Crystal & System & Theory & Remark & IR band intensity per simulation cell (electric field along the surface normal) [km/mol] \\
\hline
α-cristobalite SiO2(101) with 4.9 single silanols per nm² & band of the symmetric Mo-Cl stretch of Cl bonded to Mo (one mode per cell) at the reacting site before the step O-MoCl4* + H2S → O-MoCl3(SH)* + HCl (earlier: MoCl5 binds at O-H and loses Cl as HCl), 1.6 nm² cell & DFT-PBEsol & not checked against measurements & 23 \\
Cl:Si(001)-2×1 & band of the symmetric Si-Cl stretch of Cl bonded to Si (mixed with the Si-Si stretch of Si bonded to three Cl and Si; motion of the slab's own bonds; one mode per cell) at the reacting site after the step SiCl2(g) + Cl* → SiCl3* (at a surface Si atom), slab model with a cell area of 2.4 nm² & DFT-PBEsol & not checked against measurements; the product may have lower forms; less sure, as it couples to atoms that were held & 2.5 \\
β-Si3N4(0001) with 6.0 NH2 and 6.0 NH per nm² & band of the rock of NH2 bonded to Hf (one mode per cell) at the reacting site after the step N-HfCl2(NH2)* + NH3 → N-HfCl(NH2)2* + HCl (earlier: HfCl4 binds at N-H and loses Cl as HCl, then NH3 replaces the grafted group's Cl with NH2, releasing HCl), 1.5 nm² cell & rev-vdW-DF2 & not checked against measurements; the product may have lower forms; less sure, as it couples to atoms that were held & 4.7 \\